Computed values

## TiRuAl5 (P4/mmm, #123), biaxial ε∥ = -1%, (001) plane
r2SCAN meta-GGA results
average DOS within approximately ±0.2 eV of the Fermi level: 0.368 states/eV per atom
strain energy: 2.264 meV per atom
average in-plane stress (tensile positive): -2.252 GPa

## Ta2SnSe4 (Imm2)
r2SCAN meta-GGA results
lattice constant a: 3.456 angstrom
lattice parameter b: 16.00 angstrom
c lattice constant: 6.068 angstrom
theoretical density: 7.880 g/cm³
avg. NN distance rNN: 2.632 angstrom
minimum distance from Sn to its nearest neighbors: 2.851 angstrom

## Ti2NbMn3 (P4/mmm, #123), under uniaxial strain of -0.75% in the [001] direction
DFT (PBEsol) results
average DOS within approximately ±0.2 eV of the Fermi level: 0.875 states/eV per atom
strain energy: 0.749 meV per atom
uniaxial stress (+ tensile, − compressive): -2.452 GPa

## B2 RhIn, biaxial ε∥ = +1%, (110) plane
DFT-LDA results
average DOS within approximately ±0.2 eV of the Fermi level: 0.623 states/eV per atom
average electron speed at the Fermi level: 3.709 10⁵ m/s

## CuSnO2 (C2/m, #12), biaxial ε∥ = -3%, (010) plane
rVV10 results
V/N: 16.7 A^3/atom

## CH7N7O4 (Pc, #7), biaxial ε∥ = -1%, (001) plane
r²SCAN+D3(BJ) results
remark: doubtful
CBM effective mass: 6.27 m₀

## LaFe4Al8 (I4/mmm, #139)
r²SCAN+rVV10 results
remark: doubtful
V/N: 15.1 A^3/atom

## YScN2 (C2/m, #12)
PET-MAD-S 1.6 (machine-learned potential) results
incompressibility: 161 GPa

## RuAuF6 (P-31c, #163)
DFT (PBEsol) results
V/N: 14.6 A^3/atom

## CuIn2SbSe2 (I-4m2)
HSE06 hybrid DFT results
V/N: 28.1 A^3/atom

## Mg4HfTiO8 (P-1, #2)
HSE06+BSE results
binding energy of the lowest zero-momentum exciton: 1.318 eV
photon energy of the first optically allowed exciton resonance: 3.809 eV
RI at 589 nm (incl. excitons): 1.992

## CO2-III, biaxial ε∥ = +0.75%, (010) plane
DD-RSH-CAM results
computed smallest valence-to-conduction band gap at the same k-point: 12.93 eV